Within r2SCAN, the (101) surface of SrCuAsF [P4/nmm] (11.0 Å thick) is found to have a work function of 2.86 eV.

The Se_I defect in BaTeI [C2/m] (substituted fraction x = 1/10) was studied in PBEsol, where its calculated gap between filled and empty levels equals 0.000 eV.

Within PBEsol, the Cd_Sb defect in Ti10Al3Sb3 [P-62m] (substituted fraction x = 1/6) is found to have a density of states within about 0.4 eV of the Fermi level of 0.910 states/eV per atom.

Within HISS+SOC, the (100) surface of Sr4PbSe5 [I4/m] (9.8 Å thick) is found to have a calculated smallest direct gap of 2.228 eV.

Within r2SCAN+rVV10, Ba2AgCu [P21/m] is found to have a formation energy of -0.08 eV/atom.

Within CAM-B3LYP, the C_N defect (next to 3 Al and 1 Sc) in ScGaAlN3 [P63mc] (substituted fraction x = 1/18) (remark: doubtful) is found to have a calculated widest gap near the Fermi level of 5.200 eV.

Within PBEsol, the (010) surface of Mg3PtPd [Cmcm] (15.9 Å thick) is found to have a density of states within about 0.2 eV of the Fermi level of 0.369 states/eV per atom.

Within BEEF-vdW, the (100) surface of Sc3Pd7 [C2/m] (14.1 Å film) is found to have a work function of 3.84 eV.

Within r2SCAN+rVV10, BaCaB4F16 [C2/m] is found to have a volume of 11.4 Å³/atom.

Within HSE06, MgCd2Zn3Te6 [Pm] is found to have a calculated widest gap near the Fermi level of 1.871 eV and a calculated gap between filled and empty levels of 1.871 eV.

Within LDA, Sn2AsTe [P-3m1] is found to have a density of states within about 0.4 eV of the Fermi level of 0.465 states/eV per atom.

Within MACE-MPA-0 (machine-learned potential), Cu2ZnSiSe2Te2 [C2] is found to have a bulk modulus of 54 GPa.

Within HSE06, W3MoSe6Te2 [Cm] is found to have a calculated widest gap near the Fermi level of 1.130 eV and a calculated gap between filled and empty levels of 1.130 eV.

Within PBEsol, the Y_La defect in CaLaPd5P2 [P4/mmm] (substituted fraction x = 1/4) is found to have a density of states within about 0.4 eV of the Fermi level of 0.252 states/eV per atom.

The In_Si defect in CaIrO3-type magnesium metasilicate (substituted fraction x = 1/12) was studied in HISS (remark: doubtful: the cell isn't fully relaxed), where its calculated widest gap near the Fermi level equals 7.317 eV, its calculated gap between filled and empty levels equals 0.143 eV, its net spin moment of the cell equals 1 μB and its largest spin moment on one atom equals 0.154 μB. Experiment gives undoped MgSiO3 (enstatite, Pbca) a band gap of 8.8 eV (300 K, normal-incidence specular reflectance).

GaAlAsSb [R3m] was studied in PBEsol, where its shear modulus (Hill average) equals 32.76 GPa, its Young's modulus (Hill average) equals 83.06 GPa, its elastic constant C11 equals 107.1 GPa, its elastic constant C12 equals 39.25 GPa, its elastic constant C13 equals 31.17 GPa and its elastic constant C33 equals 119.6 GPa.

Within BEEF-vdW, a (110) thin film of Ca2Sn2AsP (≈12 Å thick, Ca → Ba substitution at the outermost Ca sites) is found to have a density of states within about 0.2 eV of the Fermi level of 0.271 states/eV per atom.

Within HSE06, the (11-20) surface of NaGeP [P63mc] (9.0 Å thick) is found to have a mean distance to the nearest neighbour of 2.531 Å, a distance between the film's outermost nuclei of 7.511 Å and a shortest distance between two atoms of 2.265 Å.

Within PBEsol, Pb substituting for Bi (6-fold site) in ScBi3O6 [P21/c] (1 in 12) (remark: doubtful: the moment doesn't fit the electron count, so bands are partly filled on this k-mesh) is found to have a net spin moment of the cell of 0.832 μB and a largest spin moment on one atom of 0.146 μB.

The (10-10) surface of SnGe3 [R-3] (9.0 Å film) was studied in HISS (remark: doubtful: it includes the strain energy of another functional's geometry), where its surface energy equals 0.68 J/m2.

SrAlGaS4 [I222] was studied in HSE06, where its density equals 3.119 g/cm³, its mean distance to the nearest neighbour equals 2.392 Å, its lattice constant a equals 5.929 Å, its lattice constant b equals 7.459 Å, its lattice constant c equals 7.524 Å and its mean distance from Al to its 4 nearest neighbours equals 2.258 Å.

Within PBEsol+DMFT, the Zr_Hf defect in HfFe5 [F-43m] (substituted fraction x = 1/4) is found to have a largest lasting moment of a d shell in the paramagnet of 2.338 μB and a largest instantaneous moment of a d shell of 2.658 μB.

The (110) surface of ScAgZn2 [F-43m] (4.5 Å thick) was studied in r2SCAN+SOC, where its work function equals 4.07 eV.

The neutral Si_Pd defect in Ca2Pd2Si [Fdd2] (periodic cell with 30 atoms) was studied in HSE06, where its density of states within about 0.4 eV of the Fermi level equals 0.269 states/eV per atom.